DFT results

1. cubic PbHfO3 (Pm-3m): GGA-PBEsol enthalpy of formation -2.58 eV per atom
2. B32 LiIn: GGA-PBE lattice parameter a 6.895 Å, D_calc 4.933 g cm⁻³, average nearest-neighbour interatomic distance 2.986 Å; vs observed: a = 6.8 Å (B32), density 5.158 g/cm³ (single crystal, 293 K)
3. BaPbZr2O6 (Pmm2, #25), under biaxial strain of +1% in the (001) plane: r²SCAN distance from barium to the furthest atom in its first coordination sphere 3.134 Å, perpendicular strain ε_⊥ along the (001) normal -0.717 %
4. ordered W0.5Mo0.5N (P3m1, #156), under biaxial strain of +1.5% in the (0001) plane: r²SCAN calculated bandgap 0.00 eV
5. NaLuTi2O6 (Amm2, #38): r2SCAN+rVV10 electron effective mass 1.87 m_e
6. Pb3ZrTi2O9 (P4mm): HSE calculated bandgap 3.14 eV
7. Cu2PI (P-6m2, #187), 6 GPa: PBE+D3(BJ) lattice parameter a 3.973 Å, lattice constant c 17.53 Å, D_calc 5.924 g cm⁻³, average nearest-neighbour interatomic distance 2.348 Å, min. Cu–1NN distance 2.253 Å, distance from copper to the furthest atom in its first coordination sphere 2.578 Å
8. LaYO3 (P3m1, #156): mBJ calculated bandgap 4.96 eV
9. W2SSe3 (P2/m): GFN1-xTB (tight binding) calculated bandgap 1.35 eV
10. Zr3Si3N8 (R-3m, #166): PET-OMat-S (machine-learned potential) enthalpy of formation -0.98 eV per atom
11. IrAsS (Pmn2_1, #31): PET-MAD-S 1.6 (machine-learned potential) volume 17.0 Å3/atom
12. wurtzite InAs: DFT-LDA B_0 61 GPa; vs observed: InAs (4-coordinated, F-43m): bulk modulus 59.2 GPa
13. MoSeTe (R3m, #160), under biaxial strain of +2% in the (0001) plane, other dimensions fixed: GLLB-SC calculated direct band gap 1.422 eV
14. MnZrO3 (R-3, #148), uniaxial [1-100] strain of -0.8%: rigid-ion Morse (force field) volume 12.7 Å3/atom
15. InGaSe2 (R3m): PET-MAD-S 1.6+D3(BJ) (machine-learned potential) B_0 32 GPa
16. Cr2MoO9 (P4/mmm, #123), 5 GPa: AM05 (remark: doubtful) DOS near E_F (about ±0.4 eV) 0.453 states/eV per atom
17. HfZrTiTe6 (P3m1, #156), under biaxial strain of +0.75% in the (0001) plane: optB88-vdW DOS near E_F (about ±0.2 eV) 0.342 states/eV per atom, strain-induced change in total energy 0.900 meV atom⁻¹, mean in-plane stress (negative in compression) 0.666 GPa
18. K3RbSeTe4 (Ima2, #46): GGA-PBE (remark: doubtful) electron effective mass 1.15 m_e
19. CuBiOTe (P4/nmm, #129), under biaxial strain of -1% in the (100) plane: r²SCAN volume 19.3 Å3/atom
20. SnSiO3 (R32): revPBE (remark: doubtful: the gap is so narrow that the bands may be crossed or inverted) calculated direct band gap 0.041 eV
21. HgMnTe2 (P-3m1, #164): DFT-LDA (remark: doubtful: it relaxed to a cell whose proportions differ from the given one's by over 8%) DOS near E_F (about ±0.2 eV) 0.485 states/eV per atom, ⟨v_F⟩ 4.482 10⁵ m/s, electron spin polarization in an energy window around E_F 16.16 %, largest atomic spin magnetic moment 3.472 μ_B
22. TaNbCN (R3m, #160), [1-100]–[0001] shear strain: +6.75%: GGA-PBE average nearest-neighbour interatomic distance 2.158 Å, min. Nb–1NN distance 2.165 Å, distance from niobium to the furthest atom in its first coordination sphere 2.414 Å
23. ordered Mg0.5Cd0.5Te (I-42d, #122), +3% [001] uniaxial strain, lateral dimensions fixed: GGA-PBEsol lowest zone-center optical phonon frequency (negative if imaginary) 42.51 1/cm, one-third of the trace of the high-frequency dielectric tensor 6.960, orientationally averaged refractive index in the long-wavelength limit 2.638
24. ordered Mg0.5Zn2.5As2 (P-42m, #111): GGA-PBE calculated bandgap 0.00 eV
25. Ba2CuSe3 (P-6, #174): SevenNet-l3i5 (machine-learned potential) volume 39.8 Å3/atom
26. InFeO3 (Pm-3m, #221), keeping the LaFeO3 lattice: PBE+U DOS near E_F (about ±0.2 eV) 0.263 states/eV per atom, electron spin polarization in an energy window around E_F 37.30 %, largest atomic spin magnetic moment 4.062 μ_B
27. AlSb, 2D sheet, +1.5% in-plane uniaxial strain perpendicular to the shortest lattice vector, other dimensions fixed: LDA (VWN) DOS near E_F (about ±0.2 eV) 0.467 states/eV per atom
28. AsSbSeTe2, 2D sheet: GGA-PBE electron affinity (EA) 4.27 eV
29. CoAgZn2 (P4/mmm, #123), under biaxial strain of -1% in the (001) plane: WC (remark: doubtful) DOS near E_F (about ±0.2 eV) 0.566 states/eV per atom
30. MgLa (Pm-3m, #221), keeping the MgY lattice: GGA-PBEsol DOS near E_F (about ±0.2 eV) 0.866 states/eV per atom, ⟨v_F⟩ 4.453 10⁵ m/s
31. SnZr2CGe2 (I-4m2, #119), under biaxial strain of -4.5% in the (001) plane: r²SCAN volume 23.1 Å3/atom
32. Co3Au3Sn2 (Amm2, #38): MACE-MPA-0 (machine-learned potential) lowest zone-center optical phonon frequency (negative if imaginary) 27.50 1/cm